According to MACE-MPA-0 (machine-learned potential), BiPO5 in Cc has a volume of 14.6 Å^3/atom.
According to PET-MAD-S 1.6 (machine-learned potential), TiRu$_2$Ag intermetallic in P4/mmm has a volume of 15.0 Å^3/atom.
According to r²SCAN, HfTi$_3$O$_8$ (hafnium titanium oxide) in I4/mmm has a volume of 9.6 Å^3/atom.
According to revPBE, WGeSi in I4mm has a volume of 14.7 Å^3/atom.
At the PBEsol level, Sr2TiNbO6 in P4/mmm (+2.4% biaxial strain in the (100) plane) shows a volume of 12.8 Å^3/atom.
According to r²SCAN, LaLuAl$_2$O$_6$ (lanthanum lutetium aluminum oxide) in R32 (under biaxial strain of +1.2% in the (0001) plane) has a volume of 10.6 Å^3/atom.
At the PET-MAD-S 1.6 (machine-learned potential) level, KBiHf$_2$O$_6$ (potassium bismuth hafnium oxide) in Fm$\bar{3}$m shows a volume of 13.8 Å^3/atom.
According to PBE, Co2PdSi6 in P-3m1 has a volume of 13.9 Å^3/atom.